Task: estimate the DFT (PBEsol) result for CaGe₂Te₃ in Immm, orthorhombic (remark: doubtful).
Answer: effective mass of electrons 0.11 m_0

Q: What does r2SCAN meta-GGA give for LaGaSe2 in R-3m?
A: The effective mass of electrons is 0.72 m_0.

Q: What does TASK give for Sc2SSe2 in Immm?
A: The effective mass of electrons is 0.51 m_0.

Q: What does SCAN+rVV10 give for K₂Li₄LaAcAs₄ in C2/m, monoclinic (remark: doubtful)?
A: The effective mass of electrons is 0.75 m_0.